Computed values

Task: estimate the r²SCAN result for a single Ni vacancy on Si-terminated NiSi(101) (MnP type) (surface atoms displaced to the lowest-energy structure found in the as-cut cell) (remark: not checked against measurements; a lower path may exist; may depend on the cell's size; this form of the face wouldn't be stable in equilibrium).
Answer: ν_0 along [010] from the Vineyard formula 66 THz and ν_imag at the saddle point (magnitude), along [010] 2.1 THz

Q: What does r²SCAN give for the Al adatom on the terminating Al layer of C2/m-phase CuAl(11-1) (surface atoms displaced to the most stable 1×1 structure found, β = 125° setting) (remark: not checked against measurements; another, rearranged cut of this plane is lower; this form of the face wouldn't be stable in equilibrium)?
A: The ν_0 along [1-10] from the Vineyard formula is 7.7 THz and the ν_imag at the saddle point (magnitude), along [1-10] is 1.5 THz.

Task: estimate the r²SCAN result for the Ni vacancy on Al/Ni-terminated D513 Ni2Al3(01-11) (ideal cut, lowest-energy termination) (remark: not checked against measurements; a lower path may exist; this ideal face wouldn't be stable in equilibrium).
Answer: ν_0 across [100] from the Vineyard formula 110 THz and unstable-mode frequency at the saddle point, across [100] (magnitude) 3.3 THz

Task: estimate the r²SCAN result for a vacancy on the hcp Ru(10-11) surface (most stable bulk-truncated termination) (remark: not checked against measurements; may include the magnetism of the slab's underside; uses lower magnetic states in which it wasn't relaxed).
Answer: ν_0 across [010] from the Vineyard formula 24 THz and unstable-mode frequency at the saddle point, across [010] (magnitude) 2.5 THz

Q: What does r²SCAN give for an adsorbed Si atom on B20 RhSi(110) with Si termination (most stable bulk-truncated termination) (remark: not checked against measurements)?
A: The ν_0 across [001] from the Vineyard formula is 5.1 THz and the unstable-mode frequency at the saddle point, across [001] (magnitude) is 4.0 THz.

Q: What does r²SCAN give for the Mo vacancy on Al/Mo-terminated A15 Mo3Al(100) (most stable bulk-truncated termination) (remark: not checked against measurements; a lower path may exist; may include the magnetism of the slab's underside; uses lower magnetic states in which it wasn't relaxed; this ideal face wouldn't be stable in equilibrium)?
A: The Vineyard attempt frequency (along the slower of two perpendicular surface axes) is 18 THz and the magnitude of the saddle's imaginary frequency (along the slower of two perpendicular surface axes) is 2.2 THz.

Task: estimate the r²SCAN result for the Si vacancy on Si-terminated fluorite NiSi2(111) (most stable bulk-truncated termination) (remark: not checked against measurements; this ideal face wouldn't be stable in equilibrium).
Answer: Vineyard prefactor 8.9 THz and absolute value of the transition-state imaginary frequency 4.4 THz

Q: What does r²SCAN give for the Al vacancy on Al-terminated D022 Al3Hf(112) (top atoms shifted to the lowest form found in the cut's own cell) (remark: not checked against measurements; its lowest form is Hf vacancy plus Hf on Al's site)?
A: The ν_0 across [11-1] from the Vineyard formula is 3.6 THz and the unstable-mode frequency at the saddle point, across [11-1] (magnitude) is 3.3 THz.